[r2SCAN+rVV10 with HSE06 band edges] orthorhombic Si2CN4(100) on cubic C(110) (remark: this method missed its lab check): barrier height for electrons going from C to Si2CN4 = -0.93 eV
[r2SCAN meta-GGA] Pd5Pt4Si4 (I4/m): Vzz at the Pt nucleus = 6.89 ×10²¹ V/m², EFG asymmetry (Pt) = 0.70